First-principles data

With r²SCAN, we obtain for an O atom (bonded to 3 In and 1 Ga; 3.31 Å from the defect) at an O vacancy holding two H (charge +2; as one H on metal and a hydroxyl; the missing O was bonded to 3 In and 1 Zn; nearest metals Zn at 1.9 Å, In at 2.0 Å, In at 2.3 Å, In at 2.9 Å and Zn at 3.7 Å) in amorphous InGaZnO_x (In/Ga/Zn molar ratio 1/1/2) (remark: such values missed their lab check; a learned potential made the glass) a ¹⁷O quadrupole coupling C_Q (eQV_zz/h) of 2.05 MHz and an EFG tensor asymmetry of 0.48. With HSE06 on r²SCAN geometries, we obtain for an O atom (bonded to 1 In, 1 Ga and 1 Zn; 3.63 Å from the defect) at interstitial H (charge -1; as a hydroxyl; nearest metals Ga at 2.4 Å, In at 2.5 Å, Zn at 2.7 Å, In at 2.9 Å and In at 3.0 Å) in reduced-density amorphous InGaZnO4 (ρ = 4.75 g cm⁻³) (remark: such values missed their lab check; a learned potential made the glass; metals trap two of the electrons, and in HSE06 such forms are almost never as stable as charge +1) a ¹⁷O quadrupole coupling C_Q (eQV_zz/h) of 4.09 MHz. Calculations on an O atom (bonded to 4 In; 3.64 Å from the defect) at an O vacancy (charge 0; the missing O was bonded to 1 In and 2 Ga; nearest metals Ga at 1.6 Å, Ga at 1.6 Å, In at 2.1 Å, Zn at 3.2 Å and In at 3.2 Å) in amorphous InGaZnO_x (In/Ga/Zn molar ratio 2/1/1) with HSE06 on r²SCAN geometries (remark: such values missed their lab check; a learned potential made the glass) yield a ¹⁷O quadrupole coupling C_Q (eQV_zz/h) of -2.63 MHz. With r²SCAN, we obtain for an O atom (bonded to 4 Zn; 3.21 Å from the defect) at an O vacancy (charge +2; the missing O was bonded to 4 Zn; nearest metals Zn at 2.4 Å, Zn at 2.5 Å, Zn at 2.5 Å, Zn at 2.7 Å and Zn at 3.6 Å) in amorphous gallium-zinc oxide (1:5 Ga:Zn) (remark: such values missed their lab check; a learned potential made the glass) a ¹⁷O quadrupole coupling C_Q (eQV_zz/h) of -2.51 MHz and an EFG tensor asymmetry of 0.41. Calculations on an O atom (bonded to 3 In at 2.06 to 2.17 Å) in amorphous indium-gallium oxide (2:1 In:Ga) (pristine, quenched model 2) with LAK on r²SCAN geometries (remark: such values missed their lab check; a learned potential made the glass) yield a ¹⁷O quadrupole coupling C_Q (eQV_zz/h) of 4.01 MHz. With HSE06 on r²SCAN geometries, we obtain for an O atom (bonded to 1 In, 1 Ga and 2 Zn; 3.47 Å from the defect) at interstitial H (charge -1; as a hydroxyl; nearest metals Ga at 2.5 Å, Ga at 2.6 Å, Zn at 2.6 Å, In at 2.8 Å and Ga at 2.8 Å) in amorphous InGaZnO_x (In/Ga/Zn molar ratio 1/2/1) (remark: such values missed their lab check; a learned potential made the glass; it may ionize in a larger cell; metals trap two of the electrons, and in HSE06 such forms are almost never as stable as charge +1) a ¹⁷O quadrupole coupling C_Q (eQV_zz/h) of 2.36 MHz. Calculations on an O atom (bonded to 1 In and 3 Zn; 2.54 Å from the defect) at interstitial H (charge -1; as H on metal; nearest metals Zn at 1.7 Å, In at 1.7 Å, Zn at 2.5 Å, In at 3.1 Å and In at 3.3 Å) in amorphous InGaZnO_x (In/Ga/Zn molar ratio 5/1/3) with HSE06 on r²SCAN geometries (remark: such values missed their lab check; a learned potential made the glass; usually not the lowest form at this charge) yield a ¹⁷O quadrupole coupling C_Q (eQV_zz/h) of 2.78 MHz. With LAK on r²SCAN geometries, we obtain for an O atom (bonded to 3 Ga and 1 Zn; to 2 Ga and 1 Zn without the defect; 3.55 Å from the defect) at interstitial H (charge -1; as a hydroxyl; nearest metals Ga at 2.3 Å, Ga at 2.4 Å, Ga at 2.4 Å, Ga at 2.9 Å and Ga at 3.0 Å) in amorphous gallium-zinc oxide (5:1 Ga:Zn) (remark: such values missed their lab check; a learned potential made the glass; metals trap two of the electrons, and in HSE06 such forms are almost never as stable as charge +1) a ¹⁷O quadrupole coupling C_Q (eQV_zz/h) of 2.16 MHz.